[HSE06 ΔSCF on r²SCAN+rVV10 geometries] amorphous HfO2 with a surface OH density of 6.7 nm⁻², Hf atom (in C6H16HfN2; bonded to 2 N, and to 3 O of the surface) of the adsorbed product of the step O-H* + O-Hf(NEtMe)3* → (O)2Hf(NEtMe)2* + HNEtMe (earlier: Hf(NEtMe)4 binds at O-H and loses NEtMe as HNEtMe), 0.84 nm⁻² coverage (remark: its lab check passed, but had no case like this; one small patch, and a learned potential made the glass; the product may have lower forms; less sure for a transition metal in a compound): Hf 4f7/2 core-level shift with respect to the substrate line = -0.32 eV